Computed values

1. gas-phase dissociative ionization e⁻ + Al(CH2Ph)Cl2 → Al(CH2Ph)Cl⁺ (rearranged) + Cl + 2 e⁻: CCSD(T)//ωB97X-D3(BJ) (remark: not checked against measurements) thermodynamic energy threshold E<sub>thr</sub> at 0 K 11.51 eV
2. Al<sub>2</sub>Cu (I4/mcm, No. 140), freestanding 1.12-nm-thick (101)-oriented thin film, 18 atomic layers, Al termination top and bottom, bulk-truncated d<sub>12</sub>(Al–Cu) = 0.34 Å, ordered H adatoms (4.3 nm⁻²) on the top face only: PBEsol on rescaled r2SCAN geometries (remark: not checked against measurements; for the clean film: partly reconstructed from the ideal cut) adsorption energy per H atom relative to ½ H<sub>2</sub> (negative = bound, no ZPE) -0.39 eV
3. AlIr (Pm-3m, No. 221), vacancy-mediated migration of Os, substituting for Ir, as a complex with a vacant Ir site: RPBE on r2SCAN geometries (remark: not checked against measurements) vacancy–solute binding energy, positive for attraction -0.06 eV
4. GaN (P63mc) with Pb on 1.39% of the Ga sites (6.1×10²⁰ cm⁻³), periodic array of neutral dopants, at the undoped r2SCAN lattice: r²SCAN (remark: not checked against measurements) average linear lattice strain if the cell were allowed to relax 0.268 %, stress-free strain along c 0.304 %, relative linear expansion perpendicular to c expected on cell optimization 0.250 %, linear lattice dilation per unit dopant density 4.39 Å³, computed band gap change due to dopant-induced lattice strain alone -0.056 eV